Simulation summary

Calculations on a Ga atom (neighbours O at 1.83, 1.84, 1.86 and 1.91 Å; nearest metal In at 3.02 Å; 5.27 Å from the defect) at an O vacancy holding one H (charge 0; as H on metal; the missing O was bonded to 1 In and 2 Zn; nearest metals Zn at 1.5 Å, Zn at 2.2 Å, In at 2.3 Å, Ga at 3.0 Å and Zn at 3.4 Å) in InGaZnO4 (amorphous, low density, 5.53 g/cm³) with HSE06 on r²SCAN geometries (remark: a learned potential made the glass; it may ionize in a larger cell; this form is never the stable one in HSE06) yield a s-orbital spin population in the atom's PAW sphere of 0.002 electrons, an atomic p spin population (PAW sphere) of 0.003 electrons and a n_d↑ − n_d↓ in the atom's PAW sphere of 0.001 electrons.